First-principles data

| Compound | Space group | Functional | Result |
|---|---|---|---|
| Fe2OBr3 | No. 12 | r²SCAN+U+rVV10 shifted to the HSE06 gap | calculated absorption onset relative to the band gap 0.01 eV; direct absorption onset at α = 10 μm⁻¹ 2.39 eV; direct optical absorption coefficient α at λ = 589 nm 3.5 per μm; ideal solar cell efficiency for a 0.5 μm thick absorber with direct absorption only 26.1 % |
| Sr3In2Si2 | No. 71 | r2SCAN meta-GGA | N(E_F) 0.26 per eV per atom |